Simulation summary

GGA-PBEsol predicts that Ca2OF2 (space group P-3m1, trigonal) (remark: without LO-TO splitting) has a highest phonon wavenumber at q = 0 (without LO–TO splitting) of 403 cm-1.